PBEsol on HSE06 geometries run on monoclinic HfO₂, lanthanum–tin complex (La_Hf–Sn_Hf), charge 0, spin 1/2, about C1 symmetry, nucleus: Sn with 6 O at 2.00 to 2.13 Å, part of the defect, 2.79 Å from the atom with the most spin (remark: the isotropic part lacks core polarization) finished: isotropic ¹¹⁹Sn hyperfine coupling a = 70.9 MHz, axial ¹¹⁹Sn hyperfine coupling b (A∥ = a + 2b) = 2.31 MHz
HSE06 run on wurtzite GaN (space group #186), tin–hydrogen complex (Sn_Ga–Hᵢ), charge +1, spin 1/2, about Cs symmetry, nucleus: Sn with 3 N at 2.07 to 2.08 Å, part of the defect and with the most spin (remark: this charge is never the stable one; the isotropic part lacks core polarization) finished: isotropic ¹¹⁹Sn hyperfine coupling a = -10971 MHz, axial ¹¹⁹Sn hyperfine coupling b (A∥ = a + 2b) = -300 MHz
r²SCAN on HSE06 geometries run on rutile SnO2 (space group P42/mnm), F on O's site next to In on Sn's site, charge +1, spin 1/2, about Cs symmetry, nucleus: Sn with 6 O at 2.00 to 2.17 Å, 2.17 Å from the atom with the most spin (remark: the isotropic part lacks core polarization) finished: isotropic ¹¹⁹Sn hyperfine coupling a = 123 MHz, axial ¹¹⁹Sn hyperfine coupling b (A∥ = a + 2b) = 4.18 MHz
r²SCAN on HSE06 geometries run on zinc-blende GaAs (space group F-43m), N on As's site next to Sn on Ga's site, charge 0, spin 1/2, about C3v symmetry, nucleus: Sn with 1 N at 2.37 Å and 3 As at 2.67 to 2.68 Å, part of the defect, 2.37 Å from the atom with the most spin (remark: a mean over unlike nuclei or directions; the isotropic part lacks core polarization) finished: isotropic ¹¹⁹Sn hyperfine coupling a = -8784 MHz, axial ¹¹⁹Sn hyperfine coupling b (A∥ = a + 2b) = -23.2 MHz